First-principles data

compound  space group  system  functional  density of states within about 0.2 eV of the Fermi level [states/eV per atom]  mean Fermi velocity [10⁵ m/s]
AgAuO  P4/mmm, tetragonal  external pressure of 2.5 GPa  PBEsol  0.232  7.803